DFT results

Ti4O7 (C2/m) by r2SCAN+rVV10 (remark: the magnetic order is undecided) -> largest atomic moment 0.13 μB, magnetisation 0.04 T, size of the spin polarisation at Fermi level 38 %, lead of parallel spins over the best other order 2.6 meV per magnetic atom
Cl2 Nb1 Se2 (P-1) by HSE06 -> calculated least direct gap 1.93 eV